Calculated properties

| Crystal | Space group | Functional | Calculated Eg [eV] |
|---|---|---|---|
| rhombohedral SrHfSb2 | No. 166 | DFT-HSE06 | 0.00 |